Calculated properties

formula; system; functional; remark; result
NH2-terminated α-cristobalite SiO2(101) (4.9 NH2/nm²); "band of the symmetric N-H stretch of weakly hydrogen-bonded NH2 bonded to Si (the higher in wavenumber of 2 such; 4 modes per cell), cell area 1.6 nm²"; rev-vdW-DF2; "not checked against measurements; one of several forms of this termination"; IR intensity per cell from the dynamic dipole normal to the surface 0.3 km/mol
otherwise hydrogen-saturated 2×1 silicon (001) surface; "band of the bend of GeH bonded to Ge and Si (the lower in wavenumber of 2 such; one mode per cell) at the reacting site after the step GeH3* → GeH* + H2(g) (at the two atoms of one dimer (Ge-GeH3 and Ge-H)), cell area 2.4 nm²"; DFT (PBEsol); "not checked against measurements; the product may have lower forms; rough, from few k-points"; I_IR per cell (in-plane, x + y) 32 km/mol